Calculated properties

| Crystal | Space group | Case | Method | Remark | Result |
|---|---|---|---|---|---|
| (001)-oriented CoAl5 surface | P2/m | 19.4-Å-thick slab | PBEsol | - | work function Φ 4.13 eV |
| Ca2GeO4 | P21/c | - | r2SCAN | doubtful: it includes the strain energy of another functional's geometry | heat of formation -2.77 eV per atom |
| (010)-oriented TiIrSi2 surface | P21/m | 4.0-Å-thick slab | r2SCAN | - | N(E) within ~0.2 eV of EF 0.496 states/eV per atom |
| HgIn | R-3m | Si substituting for In, under +2.4% of biaxial strain in the (0001) plane, 12.5% Si | AM05 | - | N(E) within ~0.4 eV of EF 0.401 states/eV per atom |
| ordered Mg0.5Zn0.5Cl2 | C2/m | - | LDA | doubtful | mh* (harmonic average over directions) 1.286 m₀ |
| matlockite-type SrFCl | - | - | GLLB-SC | - | effective mass of electrons 0.60 m₀ |
| ordered Sn1.5Si1.5N4 | Pm | aluminum incorporated on the silicon sublattice (AlSi) (site 2 of 3), site fraction 1/6 | PBEsol | doubtful: the moment doesn't fit the electron count, so bands are partly filled on this k-mesh | calculated maximum gap around the Fermi energy 1.437 eV; calculated energy of the lowest unoccupied state relative to the highest occupied state 0.000 eV |
| H-LaBO3 | P21/m | (010) surface, 7.7 Å film | PBE+D4 | - | CBM depth below vacuum 2.59 eV |
| (001)-oriented TiGeSi surface | P2/c | 12.1-Å-thick slab | PBE | - | work function Φ 4.65 eV |
| MnPtS4 | - | atomically thin sheet | WC | - | maximum spin magnetic moment on a single atom 2.923 μ_B |
| Ge3BrI5 | P3m1 | neutral bromine vacancy (VBr), periodic cell with 36 atoms | rVV10 | doubtful: the moment doesn't fit the electron count, so bands are partly filled on this k-mesh | total spin moment ms of the cell 0.778 μ_B; maximum spin magnetic moment on a single atom 0.108 μ_B |
| Mo2ReS6 | Cm | - | r²SCAN+rVV10 | - | mean atomic volume 18.0 Å^3/atom |